Calculations on RbGaTe2 in C2/c with r2SCAN+rVV10 yield a cell volume per atom of 37.4 A^3/atom.
Calculations on Ti6O2S in P63/mmc (no spin) with PBE yield a formation energy per atom of -1.49 eV atom⁻¹.
Calculations on GdMoC2 in P63/mmc with r2SCAN yield a formation energy per atom of -0.23 eV atom⁻¹.
Calculations on CoMn2OsO6 in P21/c with r2SCAN+U yield a density of 7.14 g/cm³, an energy relative to competing phases of 91 meV/atom and a density of states at the Fermi level of 0.11 per eV per atom.
Calculations on Hf3Co2RuSn3 in P-62m with r2SCAN yield a cell volume per atom of 17.8 A^3/atom.
Calculations on Co3O4 in Fd-3m with PBE yield a net magnetic moment μ of 0.00 Bohr magnetons per atom.
Calculations on Y3Au4Si4 in Immm with r2SCAN yield a density of 9.26 g/cm³, an energy relative to competing phases of 41 meV/atom, an atomization energy per atom of 4.82 eV atom⁻¹ and a density of states at the Fermi level of 0.19 per eV per atom.
Calculations on Na2Sb3F11 in C2/m with r2SCAN+rVV10 yield a formation energy per atom of -2.57 eV atom⁻¹.